Simulation summary

Ti(OiPr)4 adsorbed on fluorinated rutile TiO2(110), with 5.2 terminal F and 5.2 bridging F per nm², coverage 0.65 per nm², intact by HSE06-D3//r²SCAN+rVV10 (remark: not checked against measurements; partly dissociated, with a bond stretched by over 18%; depends on the slab's thickness; the surface is metastable, as it has a lower form; at best metastable, as a reacted form is lower in r2SCAN+rVV10) => adsorbate binding energy E_b (more negative = stronger binding) -0.95 eV
gaseous Si(nPr)(OMe), name: methoxo(propyl)silicon by binary-encounter-Bethe (BEB) theory on G0W0 levels//ωB97X-D3(BJ) (remark: not checked against measurements) => E(σ_max) for electron-impact ionization 71 eV
TiF3 surface species on C54-TiSi2(131) with Si and Ti in the outermost layer (axis lengths a < b < c) by r²SCAN+rVV10//rev-vdW-DF2 (remark: the same calculation in rev-vdW-DF2 missed its lab check) => adsorption energy ΔE_ads (exothermic negative) -4.17 eV, ΔE_f (vs. Ti(s), HF(g), H2(g)) -7.64 eV
reaction 2 Ni(tmeda)Cl2(g) + 7 Al(C2H5)3(g) → Ni2Al3(s) + 4 Al(C2H5)2Cl(g) + 2 tmeda(g) + 13 C2H4(g) + 13/2 H2(g), tmeda: tetramethylethylenediamine by ωB97M-V with measured sublimation enthalpies and rev-vdW-DF2's formation energy of the solid (remark: this method missed its lab check) => enthalpy of reaction at 298 K 5.22 eV
gaseous SO(OH), name: hydroxooxosulfur by binary-encounter-Bethe (BEB) theory on G0W0 levels//ωB97X-D3(BJ) (remark: not checked against measurements) => total cross section for ionization by electron impact at 10 eV 0.0488 Å², total cross section for ionization by electron impact at 12 eV 0.178 Å², total cross section for ionization by electron impact at 15 eV 0.623 Å², total cross section for ionization by electron impact at 20 eV 1.85 Å², total cross section for ionization by electron impact at 30 eV 3.89 Å², total cross section for ionization by electron impact at 50 eV 5.84 Å²
ZnO, Ag_Zn-V_O pair, in its lowest form at each charge by HSE (remark: not checked against measurements) => lowest eigenvalue of the elastic dipole tensor in charge state +2, with the Fermi level at the VBM (positive for lattice expansion) 11.1 eV, median eigenvalue of P_ij for q = +2 and E_F = E_v (positive = lattice expansion) 16.2 eV, highest principal component of the elastic dipole tensor, P_max (charge state +2, Fermi level at the valence band maximum, positive for expansion of the host) 21.3 eV
In–O bond cleavage in InF2(H2O)-OIn(OH)2(H2O) (a cluster model of In2O3) by H3PO4 in aqueous solution, 3 further explicit waters, etchant at 1 mol/L, a path on which the metal first binds the new group by ωB97M-V/SMD//B3LYP-D4 (remark: this method missed its lab check; the change with temperature is unreliable; the metal has fewer neighbors than in many solids, so may react far more easily than its film; the metal may hold too few waters; ωB97M-V's barriers on metals are below measured ones; forms with a further bridge, which can be much lower, were left out) => maximum Gibbs energy rise from the reactants or any on- or off-path minimum to a later transition state at 80 °C 34.8 kJ/mol, decadic logarithm of the Eyring–Polanyi rate per bond in s⁻¹ at 80 °C with etchant at 1 mol dm⁻³ 7.7, maximum Gibbs energy rise from the reactants or any on- or off-path minimum to a later transition state at 160 °C 36.6 kJ/mol, decadic logarithm of the Eyring–Polanyi rate per bond in s⁻¹ at 160 °C with etchant at 1 mol dm⁻³ 8.5
amorphous In-Zn oxide (In:Zn = 1:5), Zn atom (bonded to 4 O; 3.84 Å from the defect) at interstitial H (charge +1; as a hydroxyl; nearest metals Zn at 2.4 Å, Zn at 2.4 Å, Zn at 2.5 Å, Zn at 2.8 Å and Zn at 2.8 Å) by r²SCAN (remark: not checked against measurements; a learned potential made the glass; without the cell's charged background, about 0.2 eV higher per unit of positive charge; with the core hole its sign may differ) => initial-state ΔBE(Zn 1s) vs. the Zn mean in the defect-free film 0.15 eV, initial-state zinc 1s core-electron binding energy minus that of the same atom without the defect 0.07 eV